Simulation summary

compound & symmetry & method & result \\
\hline
Gd2CrSbO7 & Imma & r2SCAN+U & Gd-projected spin moment magnitude from a calculation with spin-orbit coupling 6.81 μ_B; Cr-projected spin moment magnitude from a calculation with spin-orbit coupling 2.49 μ_B; total spin magnetic moment with spin-orbit coupling 9.97 μB per formula unit \\
Cs2UCl2F4 & C2/m & r2SCAN+U & U-projected spin moment magnitude from a calculation with spin-orbit coupling 1.54 μ_B; total spin magnetic moment with spin-orbit coupling 1.90 μB per formula unit \\